Computed values

[SG4] monoclinic AsBi₃Pb₂Zn₂ (space group C2, no. 5): computed band gap = 0.00 eV